Sc2SiGeSe6 (space group R3) (-1.5% biaxial strain in the (0001) plane) was studied in MACE-MPA-0+D3(BJ) (machine-learned potential), where its E_strain equals 3.894 meV/atom and its average in-plane normal stress (+ tensile, − compressive) equals -1.811 GPa.